polar orthorhombic (Pca21) Hf0.25Zr0.75O2 with uncompensated vacancies on 1.56% of the O sites (stress-free, one quasi-random Zr24Hf8O63 cell) was studied in r2SCAN+rVV10, where its volume per cation site equals 33.63 Å3 and its average anion off-centering along the polar direction, relative to the fluorite sites equals 0.297 angstrom.
Within r2SCAN+rVV10, wurtzite GaN with Ca on 8.33% of the cation sites and Hf on 8.33% of the cation sites (stress-free, one quasi-random Ga40Ca4Hf4N48 cell) is found to have a volume per cation site of 24.07 Å3, a lattice parameter ratio c/a of 1.601 and an average internal structural parameter u of 0.3818.
Within r2SCAN+rVV10, polar orthorhombic ZrO2 (S.G. 29, Pca21), 1.56% O site vacancies, uncompensated (film orientation: (001), biaxial strain: 0%, cell: Zr32O63) is found to have a volume per cation site of 33.84 Å3, an average anion off-centering along the polar direction, relative to the fluorite sites of 0.297 angstrom and a mean biaxial stress (tension positive) of 0.0 GPa.
polar orthorhombic (Pca21) Hf0.5Zr0.5O2 with Al on 12.5% of the cation sites and Nb on 12.5% of the cation sites (stress-free cell, one SQS of composition Hf12Zr12Al4Nb4O64, uniform +P to -P reversal, polar ↔ spacer layers) was studied in r2SCAN+rVV10, where its average volume per cation in the transition-state structure equals 34.18 Å3 and its calculated E_gap (at the transition state) equals 3.70 eV.
Within r2SCAN+rVV10, vacancy-compensated In-doped Pca2₁ Hf0.5Zr0.5O2, In on 12.5% of cation sites and vacancies on 3.12% of O sites (zero stress, one Hf14Zr14In4O62 SQS supercell, best unconstrained minimum-energy path found for switching 32 f.u.) is found to have an average volume per cation in the transition-state structure of 33.70 Å3 and a calculated E_gap (at the transition state) of 3.95 eV.
Within r2SCAN+rVV10, vacancy-compensated Mg-doped Pca2₁ HfO2, Mg on 3.12% of cation sites and vacancies on 1.56% of O sites (on a (111) polar-phase template at -2% epitaxial strain, in its own energetically favored orientation, one Hf31MgO63 quasirandom configuration) is found to have a volume per cation site of 32.39 Å3 and a mean biaxial stress (tension positive) of -8.1 GPa.
Pca2_1 ZrO2:(Y,Ti) with 12.5% Y and 6.25% Ti on the cation sublattice and 3.12% charge-compensating V_O on the O sublattice (stress-free, Zr26Y4Ti2O62 SQS supercell, one configuration) was studied in r2SCAN+rVV10 (remark: the polar phase is strongly distorted), where its volume per cation site equals 34.11 Å3 and its average anion off-centering along the polar direction, relative to the fluorite sites equals 0.208 angstrom.
the polar Pca2₁ phase of ZrO2 with 6.25 cat.% Ge ((111) film, in-plane biaxial strain 0%, a single quasi-random Zr30Ge2O64 configuration, best (lowest) unconstrained path found for reversing P in 32 f.u.) was studied in r2SCAN+rVV10, where its average volume per cation in the transition-state structure equals 33.88 Å3 and its calculated E_gap (at the transition state) equals 4.45 eV.